Computed values

## monoclinic gallium(III) oxide, substitutional Zr impurity at the Ga site complexed with a substitutional C impurity at the O site, ground-state configuration in each charge state
HSE06 results
remark: not checked against measurements
lowest principal value of the elastic dipole (positive if it expands the crystal) (charge -1, Fermi level at the valence band top): 17.8 eV
middle principal value of the elastic dipole (positive if it expands the crystal) (charge -1, Fermi level at the valence band top): 19.9 eV
highest principal value of the elastic dipole (positive if it expands the crystal) (charge -1, Fermi level at the valence band top): 22.3 eV

## gallium(III) arsenide (GaAs), interstitial Zn atom, in the most stable geometry along its diffusion pathway
PBEsol results
remark: a rival form or path lies close; the same calculation in r2SCAN missed its lab check
lowest principal value of the elastic dipole (positive if it expands the crystal) (charge 0): 7.0 eV
middle principal value of the elastic dipole (positive if it expands the crystal) (charge 0): 7.0 eV
highest principal value of the elastic dipole (positive if it expands the crystal) (charge 0): 7.6 eV

## 4H-silicon carbide, substitutional Be impurity at the Si site complexed with a substitutional Al impurity at the Si site, ground-state configuration in each charge state
r2SCAN results
remark: the spin is unsure; not checked against measurements
lowest principal value of the elastic dipole (positive if it expands the crystal) (charge -1, Fermi level at the valence band top): -1.9 eV
middle principal value of the elastic dipole (positive if it expands the crystal) (charge -1, Fermi level at the valence band top): 1.8 eV
highest principal value of the elastic dipole (positive if it expands the crystal) (charge -1, Fermi level at the valence band top): 11.9 eV

## rhombohedral LAO (R-3c, rhombohedral), substitutional Sr impurity at the La site complexed with a substitutional Hf impurity at the Al site, ground-state configuration in each charge state
HSEsol results
remark: rough, as the host's stress is far from linear; the supercell may bias an open shell's anisotropy; not checked against measurements
lowest principal value of the elastic dipole (positive if it expands the crystal) (charge +2, Fermi level at the valence band top): 16.9 eV
middle principal value of the elastic dipole (positive if it expands the crystal) (charge +2, Fermi level at the valence band top): 21.7 eV
highest principal value of the elastic dipole (positive if it expands the crystal) (charge +2, Fermi level at the valence band top): 28.9 eV

## tetragonal rutile stannic oxide, substitutional Cd impurity at the Sn site, ground-state configuration in each charge state
DD-r2SCAN results
remark: the supercell may bias an open shell's anisotropy; not checked against measurements
lowest principal value of the elastic dipole (positive if it expands the crystal) (charge 0): 3.9 eV
middle principal value of the elastic dipole (positive if it expands the crystal) (charge 0): 5.3 eV
highest principal value of the elastic dipole (positive if it expands the crystal) (charge 0): 7.6 eV

## HfZrO4 (Pc), Mg on Hf's site next to a vacancy of O, an ordered alloy, in its lowest form at each charge
HSE06 results
remark: not checked against measurements
lowest principal value of the elastic dipole (positive if it expands the crystal) (charge -2, Fermi level at the valence band top): -5.3 eV
middle principal value of the elastic dipole (positive if it expands the crystal) (charge -2, Fermi level at the valence band top): -2.0 eV
highest principal value of the elastic dipole (positive if it expands the crystal) (charge -2, Fermi level at the valence band top): 4.4 eV

## θ-tantalum mononitride (P-6m2, hexagonal), vacancy on the Ta sublattice complexed with a substitutional Pt impurity at the Ta site, in the most stable geometry along its diffusion pathway
RPBE results
remark: not checked against measurements
lowest principal value of the elastic dipole (positive if it expands the crystal): -11.6 eV
middle principal value of the elastic dipole (positive if it expands the crystal): 3.2 eV
highest principal value of the elastic dipole (positive if it expands the crystal): 3.2 eV

## aluminum arsenide (AlAs), vacancy on the As sublattice complexed with a substitutional Te impurity at the As site, ground-state configuration in each charge state
HSE06 results
remark: not checked against measurements
lowest principal value of the elastic dipole (positive if it expands the crystal) (charge 0): -11.9 eV
middle principal value of the elastic dipole (positive if it expands the crystal) (charge 0): -9.5 eV
highest principal value of the elastic dipole (positive if it expands the crystal) (charge 0): 2.5 eV

## hexagonal lanthana (P-3m1, trigonal), substitutional N impurity at the O site complexed with a substitutional Ge impurity at the La site, ground-state configuration in each charge state
DD-r2SCAN results
remark: not checked against measurements
lowest principal value of the elastic dipole (positive if it expands the crystal) (charge 0): -7.4 eV
middle principal value of the elastic dipole (positive if it expands the crystal) (charge 0): -7.3 eV
highest principal value of the elastic dipole (positive if it expands the crystal) (charge 0): 2.6 eV

## gallium(III) phosphide (GaP), interstitial Au atom, in the most stable geometry along its diffusion pathway
HSE06 results
remark: a rival form or path lies close; not checked against measurements
lowest principal value of the elastic dipole (positive if it expands the crystal) (charge +1, Fermi level at the valence band top): 9.9 eV
middle principal value of the elastic dipole (positive if it expands the crystal) (charge +1, Fermi level at the valence band top): 10.7 eV
highest principal value of the elastic dipole (positive if it expands the crystal) (charge +1, Fermi level at the valence band top): 18.4 eV

## corundum (aluminum oxide), substitutional Y impurity at the Al site complexed with a substitutional Hf impurity at the Al site, ground-state configuration in each charge state
HSE06 results
remark: the supercell may bias an open shell's anisotropy; not checked against measurements
lowest principal value of the elastic dipole (positive if it expands the crystal) (charge 0): 29.2 eV
middle principal value of the elastic dipole (positive if it expands the crystal) (charge 0): 46.6 eV
highest principal value of the elastic dipole (positive if it expands the crystal) (charge 0): 46.6 eV

## β-silicon nitride (P63/m, hexagonal), substitutional Ti impurity at the Si site complexed with a substitutional B impurity at the Si site, ground-state configuration in each charge state
HSE06 results
remark: the supercell may bias an open shell's anisotropy; not checked against measurements
lowest principal value of the elastic dipole (positive if it expands the crystal) (charge 0): -3.7 eV
middle principal value of the elastic dipole (positive if it expands the crystal) (charge 0): -2.9 eV
highest principal value of the elastic dipole (positive if it expands the crystal) (charge 0): 4.5 eV

## tetragonal zirconium orthosilicate (ZrSiO4) (I41/amd, tetragonal), substitutional F impurity at the O site complexed with a substitutional Al impurity at the Si site, ground-state configuration in each charge state
HSEsol results
remark: not checked against measurements
lowest principal value of the elastic dipole (positive if it expands the crystal) (charge 0): 2.1 eV
middle principal value of the elastic dipole (positive if it expands the crystal) (charge 0): 6.3 eV
highest principal value of the elastic dipole (positive if it expands the crystal) (charge 0): 11.7 eV

## platinum (Pt), vacancy complexed with Sn at a substitutional site, in the most stable geometry along its diffusion pathway
PBEsol results
remark: this method missed its lab check
lowest principal value of the elastic dipole (positive if it expands the crystal): -6.5 eV
middle principal value of the elastic dipole (positive if it expands the crystal): -4.1 eV
highest principal value of the elastic dipole (positive if it expands the crystal): -3.9 eV

## wurtzite AlN (P63mc), Ca on Al's site next to Li on Al's site, in its lowest form at each charge
r2SCAN results
remark: not checked against measurements
lowest principal value of the elastic dipole (positive if it expands the crystal) (charge -2, Fermi level at the valence band top): 0.5 eV
middle principal value of the elastic dipole (positive if it expands the crystal) (charge -2, Fermi level at the valence band top): 30.6 eV
highest principal value of the elastic dipole (positive if it expands the crystal) (charge -2, Fermi level at the valence band top): 31.4 eV

## indium(III) phosphide (InP), substitutional S impurity at the P site complexed with a substitutional Cd impurity at the In site, ground-state configuration in each charge state
DD-r2SCAN results
lowest principal value of the elastic dipole (positive if it expands the crystal) (charge 0): 0.0 eV
middle principal value of the elastic dipole (positive if it expands the crystal) (charge 0): 0.3 eV
highest principal value of the elastic dipole (positive if it expands the crystal) (charge 0): 0.3 eV

## monoclinic hafnia, substitutional Ta impurity at the Hf site complexed with a substitutional Sn impurity at the Hf site, ground-state configuration in each charge state
DD-r2SCAN results
remark: not checked against measurements
lowest principal value of the elastic dipole (positive if it expands the crystal) (charge +1, Fermi level at the valence band top): -9.2 eV
middle principal value of the elastic dipole (positive if it expands the crystal) (charge +1, Fermi level at the valence band top): -6.2 eV
highest principal value of the elastic dipole (positive if it expands the crystal) (charge +1, Fermi level at the valence band top): -0.2 eV

## alpha-quartz silicon dioxide, substitutional N impurity at the O site complexed with a substitutional Ge impurity at the Si site, ground-state configuration in each charge state
r2SCAN results
remark: not checked against measurements
lowest principal value of the elastic dipole (positive if it expands the crystal) (charge -1, Fermi level at the valence band top): -0.2 eV
middle principal value of the elastic dipole (positive if it expands the crystal) (charge -1, Fermi level at the valence band top): 0.8 eV
highest principal value of the elastic dipole (positive if it expands the crystal) (charge -1, Fermi level at the valence band top): 4.8 eV

## monoclinic zirconium dioxide, substitutional Ta impurity at the Zr site complexed with a substitutional Cl impurity at the O site, ground-state configuration in each charge state
r2SCAN results
remark: the supercell may bias an open shell's anisotropy; not checked against measurements
lowest principal value of the elastic dipole (positive if it expands the crystal) (charge 0): -2.4 eV
middle principal value of the elastic dipole (positive if it expands the crystal) (charge 0): 2.2 eV
highest principal value of the elastic dipole (positive if it expands the crystal) (charge 0): 17.0 eV

## bixbyite indium(III) oxide, substitutional Te impurity at the O site, ground-state configuration in each charge state
DD-r2SCAN results
remark: not checked against measurements
lowest principal value of the elastic dipole (positive if it expands the crystal) (charge 0): 23.9 eV
middle principal value of the elastic dipole (positive if it expands the crystal) (charge 0): 27.4 eV
highest principal value of the elastic dipole (positive if it expands the crystal) (charge 0): 38.5 eV

## zinc(II) oxide (ZnO), substitutional S impurity at the O site complexed with a substitutional Na impurity at the Zn site, ground-state configuration in each charge state
HSE06 results
remark: not checked against measurements
lowest principal value of the elastic dipole (positive if it expands the crystal) (charge +3, Fermi level at the valence band top): 22.8 eV
middle principal value of the elastic dipole (positive if it expands the crystal) (charge +3, Fermi level at the valence band top): 26.0 eV
highest principal value of the elastic dipole (positive if it expands the crystal) (charge +3, Fermi level at the valence band top): 27.9 eV

## BN (F-43m), C on B's site next to Mg on B's site, in its lowest form at each charge
r2SCAN results
remark: not checked against measurements
lowest principal value of the elastic dipole (positive if it expands the crystal) (charge 0): 19.2 eV
middle principal value of the elastic dipole (positive if it expands the crystal) (charge 0): 20.5 eV
highest principal value of the elastic dipole (positive if it expands the crystal) (charge 0): 23.8 eV

## HfSiO4 (I41/amd), B on Si's site next to Y on Hf's site, in its lowest form at each charge
HSE06 results
remark: the supercell may bias an open shell's anisotropy; not checked against measurements
lowest principal value of the elastic dipole (positive if it expands the crystal) (charge -1, Fermi level at the valence band top): 3.2 eV
middle principal value of the elastic dipole (positive if it expands the crystal) (charge -1, Fermi level at the valence band top): 4.3 eV
highest principal value of the elastic dipole (positive if it expands the crystal) (charge -1, Fermi level at the valence band top): 4.7 eV

## silicon (Si), Sb at a substitutional site complexed with S at a substitutional site, ground-state configuration in each charge state
HSE06 results
lowest principal value of the elastic dipole (positive if it expands the crystal) (charge +1, Fermi level at the valence band top): 1.8 eV
middle principal value of the elastic dipole (positive if it expands the crystal) (charge +1, Fermi level at the valence band top): 1.8 eV
highest principal value of the elastic dipole (positive if it expands the crystal) (charge +1, Fermi level at the valence band top): 15.0 eV